DFT results

With r²SCAN, we obtain for Sr2In7Ge (P-4m2) a reflectance at 450 nm of 67 %, a reflectance at 550 nm of 57 %, a reflectance at 633 nm of 57 % and a reflectance at 650 nm of 57 %.